PbLi2Sn (space group Fm-3m); LDA; formation enthalpy: -0.35 eV/atom
cobalt nickel silicide (Co3Ni2Si10) (space group Immm, no. 71); PBE; formation enthalpy: -0.45 eV/atom
manganese zinc nickel oxide (MnZnNi4O8) (space group F-43m, no. 216); PBE+U; formation enthalpy: -1.31 eV/atom
hafnium zirconium titanium nitride (Hf2ZrTiN4) (space group Pmm2, no. 25); PBEsol (remark: doubtful: it includes the strain energy of another functional's geometry); formation enthalpy: -1.92 eV/atom
magnesium copper oxide (Mg2CuO3) (space group Immm, no. 71); PW91 (remark: doubtful: it includes the strain energy of another functional's geometry); formation enthalpy: -1.75 eV/atom
SnGe2S3 (space group Immm, no. 71); PBEsol; formation enthalpy: -0.33 eV/atom
Ga2In4P3Sb3 (space group P3m1, no. 156); PET-OMAD-S (machine-learned potential); formation enthalpy: -0.13 eV/atom
SrBaHfTiO6 (space group P4/mmm); PBEsol; formation enthalpy: -3.37 eV/atom
Pd2GeSi (space group Pmc21, no. 26); MACE-MPA-0 (machine-learned potential); formation enthalpy: -0.49 eV/atom
Pb2GeSe3 (space group P-3m1, no. 164); MACE-MPA-0 (machine-learned potential); formation enthalpy: -0.44 eV/atom
lanthanum tantalum oxide (LaTaO4) (space group Cmc21, no. 36); LDA; formation enthalpy: -3.63 eV/atom
Ga3BSb4 (space group R3m, no. 160); MACE-MPA-0 (machine-learned potential); formation enthalpy: 0.09 eV/atom
intermetallic TaNbRu2Co2 (space group Imm2, no. 44); PBEsol; formation enthalpy: -0.14 eV/atom
manganese iron vanadium oxide (MnFeV4O12) (space group C2, no. 5); PBE+U; formation enthalpy: -2.27 eV/atom
BaNCSCl (space group P21/m, no. 11); PBEsol (remark: doubtful: it includes the strain energy of another functional's geometry); formation enthalpy: -1.12 eV/atom
Al4B4Sb5As3 (space group P3m1, no. 156); r²SCAN (remark: doubtful: it includes the strain energy of another functional's geometry); formation enthalpy: 0.09 eV/atom
cadmium zinc oxide (Cd2Zn3O5) (space group R3m, no. 160); PBEsol+D3(BJ) (remark: doubtful: it includes the strain energy of another functional's geometry); formation enthalpy: -1.22 eV/atom
cobalt nickel silicide (Co3NiSi4) (space group R3, no. 146); PBE (remark: doubtful: it includes the strain energy of another functional's geometry); formation enthalpy: -0.54 eV/atom
magnesium cadmium zinc selenide (MgCdZn2Se4) (space group P3m1, no. 156); SevenNet-l3i5 (machine-learned potential); formation enthalpy: -0.80 eV/atom
cesium zinc zirconium fluoride (Cs2Zn3ZrF12) (space group R-3m, no. 166); PBE; formation enthalpy: -2.85 eV/atom
orthorhombic TiBaO3; PBEsol; formation enthalpy: -3.19 eV/atom [expt.: TiBaO3 (P4mm): formation enthalpy -1659.8 kJ/mol (298 K)]
tungsten molybdenum selenide (W3MoSe8) (space group P63/mmc, no. 194); PBEsol (remark: doubtful: it includes the strain energy of another functional's geometry); formation enthalpy: -0.63 eV/atom
Laves phase Bi2K; MACE-MPA-0 (machine-learned potential); formation enthalpy: -0.28 eV/atom
chromium niobium sulfide (CrNbS4) (space group Cmmm, no. 65); PBE (remark: doubtful: it includes the strain energy of another functional's geometry); formation enthalpy: -0.70 eV/atom
InKP2Te7 (space group C2, no. 5); PBE (remark: doubtful: it includes the strain energy of another functional's geometry); formation enthalpy: -0.07 eV/atom
manganese iron silicide (Mn3FeSi4) (space group R3, no. 146); PET-OMat-S (machine-learned potential); formation enthalpy: -0.49 eV/atom
Ga2In3P3As2 (space group Imm2, no. 44); PBE; formation enthalpy: -0.27 eV/atom
indium selenide (In6Se7) (space group P21/m, no. 11); PET-MAD-S 1.6 (machine-learned potential); formation enthalpy: -0.65 eV/atom
beryllium telluride (BeTe3) (space group P-421m, no. 113); PBE; formation enthalpy: 0.20 eV/atom
V6PN2 (space group P312); LDA; formation enthalpy: -0.86 eV/atom
zirconium tantalum telluride (Zr3TaTe8) (space group P2/m, no. 10); r2SCAN+D3(BJ); formation enthalpy: -0.88 eV/atom
vanadium tungsten molybdenum sulfide (VWMoS6), ultrathin sheet; optB86b-vdW (remark: doubtful: it includes the strain energy of another functional's geometry); formation enthalpy: -0.93 eV/atom